* CaGd2CBr3 in I4_122: r2SCAN+rVV10 crystal density 5.85 g/cc, ΔE vs. competing phases 116 meV atom⁻¹, atomisation energy per atom 4.81 eV atom⁻¹, DOS(EF) 0.18 per eV per atom